According to PBEsol, the Vac_As^{×} defect (site 3 of 4) in In2AlAs2Sb [No. 1] (24-atom supercell, referenced to the pure elements) has an E_form of 1.95 eV. According to MVS, the Re_Mn defect in Mn3Pt [No. 221] (1 out of 24) (remark: doubtful: the cells may be in different spin or electronic states, so their differences needn't come from the stated change) has a M_tot per cell of 82.54 μB. At the BLYP level, the In_Zn defect (site 3 of 7) in ordered Mg0.125Zn0.875S0.875Te0.125 [No. 1] (1 out of 14) shows a calculated largest energy gap near the Fermi level of 0.791 eV and a calculated highest occupied to lowest unoccupied eigenvalue gap of 0.000 eV. According to r2SCAN+D3(BJ), the Zn_Pd^{×} defect in Ti2PdCu2Zn2 [No. 166] (28-atom supercell, referenced to the pure elements) (remark: doubtful: it includes the strain energy of another functional's geometry) has an E_form of 0.71 eV. According to r2SCAN, the Sb_Bi defect in Cu2BiO4 [No. 15] (1 out of 4) has a cell length a of 7.982 angstrom, a lattice constant b of 9.715 angstrom, a unit-cell parameter c of 5.703 angstrom, an average distance from the impurity site to the 8 nearest atoms of 2.180 angstrom and a relative change in volume per atom of -3.441 %. According to r2SCAN, SrMgGe3 [No. 63] has a near-Fermi-level density of states (DOS, window half-width ≈ 0.2 eV) of 0.290 states/eV per atom. According to PBEsol, a neutral Hf vacancy (site 1 of 4) in Hf6Zr2CN7 [Pmmm] (32-atom cell, from the pure elements) (remark: doubtful) has an E_form of 2.94 eV. According to HSE06, the W_Au defect in beta-Ti3Au [No. 223] (x_W = 6.25%) has a near-Fermi-level density of states (DOS, window half-width ≈ 0.4 eV) of 0.688 states/eV per atom.